Computed values

1. ordered Zr₀.₇₅Ti₀.₂₅Se₂ (Cmmm): PET-OMat-S (machine-learned potential) volume 26.0 Å³/atom